Calculated properties

Within LDA on r2SCAN+rVV10 geometries, a vacuum-separated ZrO2 (111) slab containing 5 cation planes and constructed from the non-centrosymmetric orthorhombic structure (space group Pca2_1) (polar axis [001], replacements of 3 O by 2 N, 1 per side per 46 Å² cell) (remark: not checked against measurements) is found to have a parent bulk phase energy with the monoclinic (P21/c) bulk set to zero of 40.1 meV per cation.